Simulation summary

r²SCAN+rVV10 run on Fm-3m PtSn2(111) on F-43m GaAs(111)B finished: d_min (film–substrate) = 2.37 Å, interface dipole barrier = -0.19 eV